Within r²SCAN+rVV10 shifted to the HSE06 gap, Rb2Li2NpSe4 (space group No. 12) is found to have a n at 589 nm along the indicatrix axis 6° from the crystallographic c axis of 2.24, a refractive index at 589 nm for light polarized at 4° to b of 2.41 and a 589 nm index of refraction with vibration direction approximately normal to (100) of 2.43.
Hg2(CN2)Cl2 (space group P21/c) was studied in r²SCAN, where its Hg 5d orbital occupancy per atom equals 9.8, its mean energy of the filled mercury 5d states measured from the valence band edge equals -5.65 eV, its C 2p orbital occupancy per atom equals 1.9, its mean energy of the filled carbon 2p states measured from the valence band edge equals -4.69 eV, its N 2p orbital occupancy per atom equals 4.0 and its mean energy of the filled nitrogen 2p states measured from the valence band edge equals -3.92 eV.
Within r²SCAN+U, CsKPuF6 (space group P-31c) is found to have a modulus of the potassium nuclear quadrupole coupling e²Qq/h of 2.54 MHz, a highest zero-field quadrupole resonance frequency of the K nuclei of 1.30 MHz, a zz component of the F electric-field-gradient tensor in its principal axis system of 3.56 ×10²¹ V/m² and a η of the EFG at F of 0.02.
Within r²SCAN+U, Ni(NO3)2 (space group No. 148) is found to have a ΔE_f of -0.60 eV per atom. Experiment gives Ni(NO3)2 (phase not stated) a formation enthalpy of -99.2 kcal/mol (298 K).